Computed values

rev-vdW-DF2 predicts that SiTeI$_2$ (C2/m) has a calculated band gap of 0.00 eV.

DFT (PBE) gives Bi2FeAlO6 (R3) (+2.4% biaxial strain in the (11-20) plane) a net moment of 0.50 μB/atom.

DFT (r2SCAN) gives ZrHfSrEuO$_6$ (F$\bar{4}$3m) (under 6 GPa) a largest spin moment on one atom of 6.590 μB.

revPBE predicts that an isolated sheet of molybdenum(IV) sulfide (MoS$_2$) (uniaxial strain of +3% parallel to the shortest primitive vector, no Poisson relaxation) has an ionization energy of 5.73 eV.

RPBE gives FeCo (Fd$\bar{3}$m) (remark: doubtful: it includes the strain energy of another functional's geometry) an energy of formation of 0.13 eV/atom.

DFT (PBE) gives Co$_2$CuGe$_2$ (Pmma) (ε$_{biax}$ = +1.6% in the (100) plane) a net moment of 0.12 μB/atom.

MACE-MPA-0 (machine-learned potential) predicts that hcp palladium (remark: without LO-TO splitting) has a top optical phonon of 193 cm-1.

DFT (PBEsol) gives NiPtCoMn (Pmm2) (ε$_{biax}$ = +1% in the (100) plane, all other strains zero) a net moment of 1.52 μB/atom.

PET-OMat-S (machine-learned potential) gives Mn2Mo (P63/mmc) a bulk modulus of 258 GPa.

PBE+D3(BJ) predicts that Bi2Te2Se (R3m) (+1.6% uniaxial strain along [1-100]) has a mean electron mass of 0.10 m_e.

DFT (PBEsol) gives PdNi3Si4 (Pm) (+2.4% uniaxial strain along [001], other dimensions held) a mean distance to the nearest neighbour of 2.313 Å, a shortest distance from Pd to its first shell of neighbours of 2.370 Å and a longest distance from Pd to its first shell of neighbours of 2.795 Å.

PET-OMat-S (machine-learned potential) predicts that AlAuSe$_2$ (R3m) has an elastic constant C44 of 3.45 GPa and a Poisson's ratio (Hill average) of 0.359.